Task: estimate the RPBE ΔSCF on r2SCAN+rVV10 geometries result for a Cr atom (bonded to 6 C) of intact adsorbed Cr(CO)6 on bare NiAl(110) (coverage 1.08 per nm²) (remark: its lab check passed, but had no case like this; its calibration, in a metal, may not carry over; at best metastable, as a reacted form is lower; less sure for a transition metal in a compound).
Answer: Cr 2p3/2 BE (vs. E<sub>F</sub>, one-point calibration to experiment) 574.97 eV